DFT results

w-AlN:Gd with Gd at 8.33% of cation sites, (0001) film at -3% biaxial strain, one quasi-random Al44Gd4N48 cell, single domain; r2SCAN+rVV10 (remark: not checked against measurements); elastic constant C11: 396 GPa; elastic constant C12: 176 GPa; elastic constant C13: 124 GPa; elastic constant C33: 403 GPa; elastic constant C44: 90 GPa
TS of the addition channel leading to MoO(SiH₂ClO)ClI₂ in the gas-phase reaction of MoO₂I₂ with SiH₂Cl₂, singlet path; ωB97X-D3(BJ); imaginary frequency ν‡ (absolute value): 149 cm^-1; sum of Hirshfeld atomic charges Σq over the fragment from reactant 1: 0.04 e
gaseous SeHEt, name: ethylhydridoselenium; ωB97M-V//ωB97X-D3(BJ) (remark: not checked against measurements; the ion is at best metastable); EA (adiabatic, anion made up of loosely associated fragments): -0.34 eV; vertical detachment energy of the anion (weakly bound fragments): 2.22 eV
amorphous Si₃N₄ with surface densities of 4.3 NH₂ and 4.3 NH per nm², reaction N-H* + SiH3(NiPr2) → N-SiH2(NiPr2)* + H2 (SiH3(NiPr2) = (diisopropylamino)silane), 1.16 nm² cell, gas at 10 Pa; transition-state theory on optB88-vdW//r2SCAN+rVV10 (remark: r2SCAN+rVV10 missed its lab check on sticking probabilities; a lower path may exist; its edge-sharing tetrahedra may be unusually reactive; one patch of a glass that a learned potential made; the slab has a lower form; with estimated vibrations); common logarithm of the net per-site reaction rate in s⁻¹ at 150 °C, competition from other reactions ignored: -9.6; common logarithm of the net per-site reaction rate in s⁻¹ at 250 °C, competition from other reactions ignored: -8.4; common logarithm of the net per-site reaction rate in s⁻¹ at 350 °C, competition from other reactions ignored: -7.5; common logarithm of the net per-site reaction rate in s⁻¹ at 450 °C, competition from other reactions ignored: -6.9
amorphous In-Ga-Zn oxide (In:Ga:Zn = 3:1:2), In atom (bonded to 5 O and 1 H; to 6 O without the defect; 1.87 Å from the defect) at an O vacancy holding one H (charge -1; as H on metal; the missing O was bonded to 2 In and 2 Zn; nearest metals In at 1.3 Å, In at 1.7 Å, In at 2.8 Å, Zn at 3.8 Å and Ga at 3.8 Å); LAK on r2SCAN geometries (remark: such values missed their lab check, which had only other elements; a learned potential made the glass; metals trap two of the electrons, and in HSE06 such forms are almost never as stable as charge +1); ¹¹⁵In quadrupolar coupling constant C_Q: 111 MHz
α-quartz SiO2(0001) with 9.7 geminal silanols per nm², recoil ejection of Si(OH)2 from the surface, kick along the outward normal to the group Si(OH)2 as a whole, which has 2 Si-O bonds to the surface and whose Si lies 1.00 Å below the highest atom, 1.44 nm² cell at 0 K, one trajectory after a recoil of 17.04 eV; r2SCAN molecular dynamics (remark: may be off, as the trajectory didn't conserve energy well); outward z-displacement of Si(OH)₂ at time 183.05 fs: 3.51 angstrom; outward z-displacement of Si(OH)₂ at time 254.7 fs: 4.00 angstrom; outward z-displacement of Si(OH)₂ at time 310.47 fs: 4.51 angstrom
As substituting for Si at the coincidence interface of C54 TiSi2(001) with Ru(0001), one solute atom per 0.79 nm², matched at 1:3 surface cells, rotated by 29.9°, Ru strained by 2% and 1.4%, with a the shortest axis and c the longest; r²SCAN (remark: this method missed its lab check; an idealized interface, with no sites tried inside the Ru; the conductor would break within itself first); change in ideal work of separation per segregant atom, Rice-Wang thermodynamic model, segregant on the TiSi₂ fracture surface (negative if embrittling): -0.66 eV; change in work of separation per unit area, solute on the TiSi₂ fracture surface: -0.13 J m-2
one H2 molecule on free-standing monolayer h-BN with a ten-atom hole (two fused rings) whose 8 rim atoms each carry one H, the relaxed defect's two sides differ, and one is called the upper, in its physisorption well on the upper side; r2SCAN+rVV10; calculated gap between the highest occupied and lowest unoccupied states at Γ for a sheet supercell of 94 atoms: 4.89 eV